Simulation summary

bare amorphous Al$_2$O$_3$ substrate, surface Al atom (bonded to 3 O, and to F of the adsorbate; 0.2 Å below the adsorbate-free surface's top heavy atom) beside intact adsorbed WF6, coverage = 0.90/nm2 | r²SCAN ΔSCF on r²SCAN+rVV10 geometries (remark: its lab check passed, but had no case like this; one small patch, and a learned potential made the glass; partly dissociated, with a bond stretched by over 18%; its calibration, in a metal, may not carry over; at best metastable, as a reacted form is lower) | Al 2p3/2 BE (vs. E$_{vac}$ of the adsorbate-free surface, one-point calibration to experiment) 80.44 eV
AlN(0001), with three F for every four top Al atoms, surface Al atom (bonded to 3 N, and to C of the adsorbate; 1.6 Å below the adsorbate-free surface's top heavy atom) beside reacted ZnEt2 (split into C2H5Zn (on F) and C2H5 (on Al)), coverage 1.00 per nm² | HSE06 ΔSCF on r²SCAN+rVV10 geometries (remark: its lab check passed, but had no case like this; the slab has an unscreened polarization field; the slab's own field lowers the top's lines by roughly 0.55 eV against the substrate's; its calibration, in a metal, may not carry over; other products may be lower) | Al 2p3/2 BE (vs. E$_{vac}$ of the adsorbate-free surface, one-point calibration to experiment) 79.14 eV
bare Al(111), surface Al atom (bonded to 7 Al, and to F of the adsorbate; 0.3 Å above the adsorbate-free surface's top heavy atom) beside reacted SF6 (split into F3S (with no bond to the surface) and 3 × F (on Al)), coverage 0.91 per nm² | PBEsol ΔSCF on r²SCAN+rVV10 geometries (remark: its lab check passed, but had no case like this; other products may be lower) | Al 2p3/2 core-level binding energy relative to E$_F$ (calibrated against one experimental peak) 72.94 eV | binding energy offset of the aluminum 2p3/2 photoemission peak from the substrate's own peak 0.30 eV
clean RuAl(110), surface Al atom (bonded to 6 Ru and 3 Al, and to C and 2 Co of the adsorbate; level with the adsorbate-free surface's top heavy atom) beside intact adsorbed dicobalt hexacarbonyl tert-butylacetylene, coverage = 1.00/nm2 | RPBE ΔSCF on r²SCAN+rVV10 geometries (remark: its lab check passed, but had no case like this; partly dissociated, with a bond stretched by over 18%; its calibration, in a metal, may not carry over; at best metastable, as a reacted form is lower) | Al 2p3/2 core-level binding energy relative to E$_F$ (calibrated against one experimental peak) 72.18 eV